Formula, Space group, System, Theory, Remark, Result
InGa4AlN6, P3m1, "neutral missing nitrogen atom (v_N) (site 5 of 6), supercell size: 36 atoms", DFT (LDA), doubtful, net spin moment of the cell 0.001 μB; largest spin moment on one atom 0.000 μB
Cd2AsCl, R3m, "(11-20)-oriented surface, 8.8 Å thick film", DFT (PBEsol), -, surface energy 0.1 J/m2
BaCO3, R3m, "(11-20)-oriented surface, 5.4 Å thick film", HSE06@PBE, -, ionization energy 6.7 eV
half-Heusler ScNiSb, -, "neutral antimony-on-scandium antisite (Sb_Sc), supercell size: 48 atoms, reference: pure elements", DFT (r2SCAN), -, formation energy 3.7 eV
TaNb2VP4, Cm, -, DFT (PBEsol), -, volume 15 Å³/atom
PdTa2S5Se, Cm, "two-dimensional (2D) nanosheet, 1L", PBE+D3(BJ), -, cleavage energy 0.5 J/m2
LiI3O8, P-4, -, DFT (r2SCAN), doubtful, hole mass (harmonic mean over directions) 2.017 m_e
SnGe3SSe3, Pm, "Ga substituting for Ge (next to 1 S and 2 Se), 1 in 12", SevenNet-l3i5 (machine-learned potential), doubtful: it includes the strain energy of another functional's geometry, substitution energy -0.1 eV
wurtzite ZnO, P63mc, "(10-10)-oriented surface, 8.5 Å thick film", DFT (PBE), -, mean distance to the nearest neighbour 1.925 Å; distance between the film's outermost nuclei 6.655 Å; shortest distance between two atoms 1.867 Å
ZrCoH3, Cmcm, -, DFT (PBE), -, density of states within about 0.2 eV of the Fermi level 0.405 states/eV per atom; spin polarisation near the Fermi level 5.66 %; largest spin moment on one atom 0.516 μB
Cs5Rb6NaO12, Pmm2, -, MACE-MPA-0 (machine-learned potential), -, formation energy -1.1 eV/atom
Na2BaSi4, Ima2, "magnesium on the sodium site (Mg_Na) (13-fold site), substitution level 1/8", SevenNet-0+D3(BJ) (machine-learned potential), -, substitution energy 0.7 eV
VMoS2Te2, P-6m2, -, PBE+D3(BJ), -, lattice constant a 3.310 Å; lattice constant c 12.44 Å
IrCS4, P21/c, -, SevenNet-l3i5 (machine-learned potential), without LO-TO splitting, highest zone-center phonon frequency 1381 cm-1
In3Sb3Se4S2Te3, -, sheet, DFT (LDA), doubtful: it includes the strain energy of another functional's geometry, formation energy -0.3 eV/atom
C11b Hf2Cu, -, "(110)-oriented surface, 6.6 Å thick film", DFT (PBE), -, work function 4.0 eV
ordered Hf0.5Zr0.5Al3, I4mm, -, DFT (PBEsol), -, lattice constant a 3.977 Å; lattice constant c 17.12 Å
ScAl2In3N6, C2/m, -, DFT (PBEsol), without LO-TO splitting, highest zone-center phonon frequency 630 cm-1
PtTe, R-3m, "neutral nitrogen interstitial (N_i), supercell size: 28 atoms", DFT (PBE), -, largest shift of a host atom 0.233 Å
La2Au2SnAs, P-6m2, "(11-20)-oriented surface, 9.4 Å thick film", DFT (PBEsol), doubtful: it includes the strain energy of another functional's geometry, surface energy 1.1 J/m2
ordered Hf0.5Zr0.5N, Pmmn, "(100)-oriented surface, 9.4 Å thick film", DFT (PBE), doubtful: it includes the strain energy of another functional's geometry, surface energy 2.5 J/m2
In2AlGaO6, R3, -, DFT (PBEsol), -, mean electron effective mass 0.22 m_e
InAl2Sb3, P3m1, "neutral missing aluminum atom (v_Al) (site 2 of 2), supercell size: 24 atoms", LAK, -, calculated widest gap near the Fermi level 1.146 eV; calculated gap between filled and empty levels 0.000 eV
SrCaPt2Cd, Imm2, "(010)-oriented surface, 8.8 Å thick film", SevenNet-0 (machine-learned potential), -, surface energy 0.7 J/m2